Computed values

Hg2SSe (space group I-42d)
functional: r2SCAN
V/N: 27.9 Å³/atom

CaLaAgS3 (space group P21/m)
functional: PBEsol
directionally averaged hole effective mass (harmonic mean): 0.932 mₑ
Hill-averaged shear modulus GH: 32.82 GPa
E_Hill: 82.96 GPa
νH: 0.264
vL (polycrystal): 4.671 km s⁻¹

IrSbS (space group Pca2_1)
functional: PBEsol
remark: without LO-TO splitting
maximum zone-center phonon frequency (no LO-TO splitting): 361 1/cm

CoPt (space group P4/nmm)
functional: PBEsol
remark: without LO-TO splitting
maximum zone-center phonon frequency (no LO-TO splitting): 269 1/cm

AsSeCl (space group P6_3mc)
functional: LDA
stiffness matrix element C13: 16.17 GPa
stiffness matrix element C33: 39.02 GPa
stiffness matrix element C44: 13.22 GPa
νH: 0.256

NbW2TiC4 (space group Cmm2)
functional: r2SCAN
V/N: 10.8 Å³/atom

In4P2AsSb (space group I-4)
functional: SOGGA
V/N: 27.9 Å³/atom

Tl2SCl6 (space group Fm-3m)
functional: HSE06
formation enthalpy: -0.53 eV atom⁻¹